Computed values

formula & symmetry & case & theory & result \\
\hline
titanium tungsten vanadium carbide TiWV$_2$C$_4$ & C2/m & - & HSE06 & DOS within ~0.2 eV of E$_F$ 0.314 states/eV per atom \\
B2 YbZn & Pm$\bar{3}$m & - & HSE06 & DOS within ~0.2 eV of E$_F$ 0.547 states/eV per atom; ⟨v$_F$⟩ 6.670 10⁵ m/s \\
CaF2-type NiSi$_2$ & - & +1.5% biaxial strain in the (001) plane, other dimensions held & PBEsol & DOS within ~0.2 eV of E$_F$ 0.306 states/eV per atom; ⟨v$_F$⟩ 6.804 10⁵ m/s; energy relative to the unstrained structure 5.893 meV atom⁻¹; average in-plane stress (σ$_{xx}$ + σ$_{yy}$)/2 (tensile > 0) 4.822 GPa \\
La-Au-Li compound LaAu$_2$Li$_2$ & I4/mmm & - & HSE06 & DOS within ~0.2 eV of E$_F$ 0.439 states/eV per atom; Hill shear modulus 18.35 GPa; VRH-averaged elastic modulus E 48.96 GPa; C$_{11}$ 68.90 GPa; C$_{12}$ 49.20 GPa; C$_{13}$ 34.10 GPa \\
NbGeO$_4$ & Cmmm & -1% biaxial strain in the (001) plane & HSE06 & DOS within ~0.2 eV of E$_F$ 0.067 states/eV per atom \\
ψ-Au$_3$In$_2$ & - & +1.6% biaxial strain in the (10-10) plane, other dimensions held & TM & DOS within ~0.2 eV of E$_F$ 0.285 states/eV per atom \\
Sr-Au-Bi compound SrAuBi & P4/nmm & - & WC & DOS within ~0.2 eV of E$_F$ 0.244 states/eV per atom \\
Nb-W compound Nb$_5$W$_2$ & I4/mmm & - & PBEsol & DOS within ~0.2 eV of E$_F$ 0.916 states/eV per atom \\
L12 Pt$_3$Sn & - & +2% uniaxial strain along [111] & r2SCAN-L & DOS within ~0.2 eV of E$_F$ 0.305 states/eV per atom; ⟨v$_F$⟩ 2.889 10⁵ m/s; energy relative to the unstrained structure 3.547 meV atom⁻¹; tension-positive uniaxial stress 3.502 GPa \\
Pd-Ag-Sn compound PdAgSn$_4$ & P4/mmm & - & HSE06 & DOS within ~0.2 eV of E$_F$ 0.352 states/eV per atom \\
Y-Ni compound Y$_8$Ni & P$\bar{6}$2m & - & r²SCAN & DOS within ~0.2 eV of E$_F$ 1.216 states/eV per atom \\
barium nickel silicide BaNi$_3$Si & P4/nmm & on the lattice of BaAu3Si & PBEsol & DOS within ~0.2 eV of E$_F$ 1.253 states/eV per atom; degree of spin polarisation around E$_F$ -10.51 %; C$_{11}$ 22.18 GPa; C$_{12}$ 26.41 GPa; C$_{13}$ 3.03 GPa; C$_{33}$ -28.54 GPa \\